Computed values

According to PET-OMAD-S (machine-learned potential), Heusler Ru2TiSn (space group Fm-3m) has a volume of 15.0 Å³/atom.